Calculated properties

formula  symmetry  system  method  remark  result
AgMnSe2  R3m  (11-20)-oriented surface, 7.3 Å slab  LDA  not the ground state  near-Fermi-level density of states (DOS, window half-width ≈ 0.2 eV) 0.401 states/eV per atom; spin polarization near E_F 40.47 %; largest on-site spin moment 3.631 μB
Ga2OTi6  Fm-3m  (111)-oriented surface, 9.3 Å slab  SG4  -  work function 4.25 eV
Al2CuNi2  P3m1  (11-20)-oriented surface, 5.9 Å slab  PBEsol  -  near-Fermi-level density of states (DOS, window half-width ≈ 0.2 eV) 0.590 states/eV per atom
Ti2Ir2In  P4/mbm  neutral Ir vacancy, 40-atom cell, from the pure elements  PBEsol  -  formation energy 2.31 eV
F6ReZn  R-3  (11-20)-oriented surface, 5.2 Å slab  PBEsol  -  ionization potential (IP) 5.68 eV
WNiAl2  Fm-3m  -  PET-OMat-S (machine-learned potential)  -  K_0 164 GPa
VH4O2ICl  Cm  -  AM05  not the ground state  calculated E_gap 0.57 eV
Sr8Ca  I4/mmm  (001) surface, 5.9 Å film  r2SCAN  -  calculated E_gap 0.00 eV
AlCu2InSe4  I-42m  (100)-oriented surface, 8.5 Å slab  r2SCAN  -  ionization potential (IP) 4.95 eV
BaPd2SnSb  P4/nmm  (100) surface, 7.0 Å film  r2SCAN+SOC  doubtful: it includes the strain energy of another functional's geometry  surface energy 0.78 J/m^2
Ti5Si3  P63/mcm  C substituting for Si, 1 in 12  r2SCAN+rVV10  -  substitution energy E_sub 1.85 eV
Hg4Se2Te3Zn  Imm2  (100)-oriented surface, 8.9 Å slab  HSE06  -  ionization potential (IP) 5.46 eV
CrPdAs  Pnma  -  PBEsol  -  mean atomic volume 14.8 Å^3/atom
Ti3Fe2Ga  P4/mmm  (110) surface, 8.2 Å film  r2SCAN  -  work function 4.42 eV
In3Se4  C2/m  -  r2SCAN+D3(BJ)  -  mean atomic volume 25.3 Å^3/atom
Sc6FeCoAg4  Amm2  -  r2SCAN  -  ρ_calc 6.199 g/cm^3; nearest-neighbor distance averaged over all atoms 2.767 Å; lattice constant a 6.820 Å; b lattice parameter 4.636 Å; lattice constant c 13.83 Å; average distance d_avg from Co to the 8 nearest atoms 2.761 Å